compound  space group  case  method  result
strontium calcium copper oxide SrCaCu2O4  P4/mmm, no. 123  +1% biaxial strain in the (001) plane, other dimensions held  GGA-PBEsol  mean distance to the nearest neighbour 2.097 Å; shortest distance from Ca to its first shell of neighbours 2.490 Å; longest distance from Ca to its first shell of neighbours 2.490 Å
molybdenum titanium nitride MoTiN2  P4/mmm, no. 123  -  GGA-PBEsol  elastic constant C13 161.2 GPa; elastic constant C33 644.9 GPa; elastic constant C44 105.6 GPa; Poisson's ratio (Hill average) 0.320; longitudinal speed of sound in a polycrystal 8.307 km/s; transverse speed of sound in a polycrystal 4.276 km/s